Crystal & Space group & Case & Theory & Surface energy [J/m²] \\
\hline
CoSb$_2$S$_2$O$_4$F$_{12}$ & #2 & (001) face, F termination above F and O & r²SCAN+U+rVV10 & 0.1 \\
ordered Mg$_{0.25}$Zn$_{0.75}$O & #31 & (010) face, Zn$_2$O$_2$ termination above MgZnO$_2$ & r²SCAN & 1.1 \\